Simulation summary

[r2SCAN] NiSi2 (Fm-3m, #225), P on Si's site near Si on Ni's site (remark: the real crystal may never be dilute in its defects): distance of the P defect from the nearest ideal Si lattice position = 0.18 Å